Computed values

## amorphous In-Ga-Zn oxide (In:Ga:Zn = 2:2:1), 14 Zn atoms, defect-free, quenched sample 8
DFT (r2SCAN) results
remark: such values missed their lab check; a learned potential made the glass
overall mean magnitude of the ⁶⁷Zn NMR quadrupolar coupling C_Q: 21.7 MHz
mean absolute ⁶⁷Zn quadrupolar coupling constant C_Q over the 11 sites coordinated by 4 O atoms: 21.3 MHz
mean absolute ⁶⁷Zn quadrupolar coupling constant C_Q over the 3 sites coordinated by 5 O atoms: 23.0 MHz

## α-cristobalite SiO2 (101) with silanol number αOH = 4.9 nm⁻² (single silanols), N atom (in a molecule with no bond to the surface; bonded to H, N and C; donating an H bond to O) of intact adsorbed benzotriazole, surface coverage 0.61 nm⁻²
PBEsol ΔSCF on r2SCAN+rVV10 geometries results
remark: not checked against measurements
core-level N 1s binding-energy shift (relative to N bonded to H, C and N in gaseous benzotriazole): -0.22 eV

## SiO2 on Si(001) (model 2), Si atom (bonded to 1 H at 1.58 Å, 1 O at 1.63 Å and 2 Si at 2.34 to 2.37 Å; bonded to the added H; 2.4 Å into the Si from the interface) at interstitial H (charge +1; 1.9 Å into the Si from the interface) in a stack
PBEsol ΔSCF on HSE06 geometries results
remark: atoms' shifts narrowly missed their lab check; one small model of the interface; the frozen core made Si's shifts 12% too large in test molecules
ΔBE(Si 2p) vs. the interior mean of defect-free Si: 1.68 eV
Si 2p core-level shift in the initial-state approximation, relative to the average for atoms inside the silicon in the absence of the defect: 1.49 eV
final-state contribution to the Si 2p core-level shift relative to the mean line inside defect-free Si: 0.19 eV

## conversion of H2O2 + Zr(OH)3(OHf(OH)3) to Hf(OH)3(OOH) + Zr(OH)4 in water, purely implicit solvation in pure water, undissociated molecules at 1 M
LC-ωPBE-D3(BJ)/SMD//B3LYP-D4 results
remark: checked against only a few measurements
ΔG of reaction (25 °C): 5.6 kJ mol⁻¹

## bare MgO(100), surface Mg atom (bonded to 5 O; 2.2 Å below the adsorbate-free surface's top heavy atom) beside intact adsorbed ZrCl4, coverage 0.71 per nm²
r2SCAN ΔSCF on r2SCAN+rVV10 geometries results
remark: its lab check passed, but had no case like this; a bond of the surface opens
Mg 2p3/2 core-level shift with respect to the substrate line: 0.48 eV
Mg 2p3/2 BE shift from the substrate line (initial-state part only): 0.50 eV
Mg 2p3/2 core-level shift from the substrate line (final-state part only): -0.02 eV

## AlHBr adsorbed on Al-terminated Al3Ta(110)
rev-vdW-DF2 results
remark: this method missed its lab check
ΔEf vs. Al(s) and HBr(g): -1.70 eV

## gaseous BMe(NMe2)2, name: bis(dimethylamino)(methyl)borane
ωB97M-V//ωB97X-D3(BJ) results
proportion of N 2p character in the vertically ionised molecular orbital: 76 %
proportion of H 1s character in the vertically ionised molecular orbital: 17 %
proportion of C 2p character in the vertically ionised molecular orbital: 5 %
√⟨r²⟩ of the orbital emptied upon vertical ionization: 2.0 Å

## amorphous InGaZnO4 of low density (5.24 g/cm³), O atom (bonded to 1 Ga and 2 Zn at 1.81 to 1.93 Å), defect-free, quenched sample 1
HSE06 on r2SCAN geometries results
remark: such values missed their lab check; a learned potential made the glass
¹⁷O quadrupole coupling C_Q (eQV_zz/h): 5.99 MHz